{"formula": "F9Ni2Ra2Rb", "sg": "#160", "xc": "r2SCAN+U", "formation energy from the elements [eV per atom]": -3.2}
{"formula": "RaZrN2", "sg": "P4/nmm", "xc": "r²SCAN", "formation energy from the elements [eV per atom]": -1.4}
{"formula": "Co12Nd2P7", "sg": "#174", "xc": "r²SCAN", "formation energy from the elements [eV per atom]": -0.7}
{"formula": "KAg2LaCl6", "sg": "R3", "xc": "r2SCAN+rVV10", "formation energy from the elements [eV per atom]": -1.8}